Calculated properties

Within r²SCAN, the Be-Ca pair (Be_Ga–Ca_Ga) in monoclinic gallium oxide (defect charge 0, Ga sites with CN = 4 (host Ga–O 1.84–1.87 Å) and CN = 6 (host Ga–O 1.94–2.08 Å)) is found to have a QTAIM charge of a single Ga atom 3.1 Å away from the defect centre of 1.98 e, an O Bader charge (mean of 2 atoms, 3.3 Å from defect centre) of -1.33 e, a QTAIM charge of a single O atom 4.0 Å away from the defect centre of -1.31 e, a QTAIM charge of a single Ga atom 4.0 Å away from the defect centre of 1.92 e, a QTAIM charge of a single Ga atom 4.2 Å away from the defect centre of 2.00 e and a QTAIM charge of a single O atom 4.3 Å away from the defect centre of -1.30 e. Within r²SCAN, diffusion of interstitial Ga in CoSi2 (cobalt disilicide) in Fm-3m, No. 225 is found to have a net Bader charge of the Ga atom in the transition state of -0.22 e, a μ(Ga) at the transition state of 0 μB, a transition-state relaxation volume of 17.9 Å^3, a d_min(Ga-Si) at the TS of 2.31 Å and a d_min(Ga-Co) at the TS of 2.41 Å. A technetium atom occupying a gallium lattice site in gallium phosphide (GaP) (charge 0, atom: Ga with 4 P at 2.36 to 2.38 Å, 3.9 Å from the defect) was studied in r²SCAN, where its ground-state partial charge on gallium from Bader analysis equals 0.78 e and its defect-induced change in the Bader charge on gallium equals -0.02 e. Within r²SCAN, a Te-on-Sb substitution (Te_Sb) in gallium antimonide-I (defect charge of +1) is found to have a Ga Bader charge (mean of 4 atoms, 2.8 Å from defect centre) of 0.37 e, a Sb Bader charge (mean of 9 atoms, 4.3 Å from defect centre) of -0.31 e and a Sb Bader charge (mean of 2 atoms, 4.4 Å from defect centre) of -0.31 e.